Calculated properties

| crystal | symmetry | functional | result |
|---|---|---|---|
| C11H16Cl2CuN4 | P-1 | r2SCAN+rVV10 | mean Bader basin volume (N) 11.5 Å³; mean Bader basin volume (H) 6.0 Å³; mean Bader basin volume (Cu) 12.1 Å³; mean Bader basin volume (C) 9.4 Å³; mean Bader basin volume (Cl) 29.3 Å³ |
| La7PN5 | Cmcm | r2SCAN | mean Bader basin volume (La) 22.0 Å³; mean Bader basin volume (P) 30.8 Å³; mean Bader basin volume (N) 16.8 Å³ |
| AgCuAs2O6 | C2/c | r2SCAN | mean Bader basin volume (Ag) 18.1 Å³; mean Bader basin volume (Cu) 14.5 Å³; mean Bader basin volume (As) 8.5 Å³; mean Bader basin volume (O) 14.9 Å³ |
| Ba2HfS4 | Pnma | r2SCAN+rVV10 | mean Bader basin volume (Ba) 27.9 Å³; mean Bader basin volume (Hf) 14.4 Å³; mean Bader basin volume (S) 33.5 Å³ |
| YCrIn5 | P4/mmm | r2SCAN | mean Bader basin volume (Y) 17.2 Å³; mean Bader basin volume (Cr) 15.3 Å³; mean Bader basin volume (In) 27.0 Å³ |
| MgTaZn2 | P4/mmm | r2SCAN | mean Bader basin volume (Mg) 6.0 Å³; mean Bader basin volume (Ta) 17.2 Å³; mean Bader basin volume (Zn) 20.6 Å³ |
| Sr5Ag3 | I4/mcm | r2SCAN | mean Bader basin volume (Sr) 26.6 Å³; mean Bader basin volume (Ag) 49.9 Å³ |
| PdAu6In | Amm2 | r2SCAN | mean Bader basin volume (Pd) 16.3 Å³; mean Bader basin volume (Au) 18.2 Å³; mean Bader basin volume (In) 15.0 Å³ |
| Mg2CoH4 | Cmcm | r2SCAN | mean Bader basin volume (Mg) 5.9 Å³; mean Bader basin volume (Co) 16.2 Å³; mean Bader basin volume (H) 9.1 Å³ |
| AgCuS | Fddd | r2SCAN | mean Bader basin volume (Ag) 19.5 Å³; mean Bader basin volume (Cu) 15.8 Å³; mean Bader basin volume (S) 21.1 Å³ |
| C9H4Br3N | P21/c | r2SCAN+rVV10 | mean Bader basin volume (C) 9.8 Å³; mean Bader basin volume (H) 6.0 Å³; mean Bader basin volume (N) 16.4 Å³; mean Bader basin volume (Br) 34.2 Å³ |
| Y3NiB7 | Cmcm | r2SCAN | mean Bader basin volume (Y) 13.8 Å³; mean Bader basin volume (Ni) 10.7 Å³; mean Bader basin volume (B) 10.6 Å³ |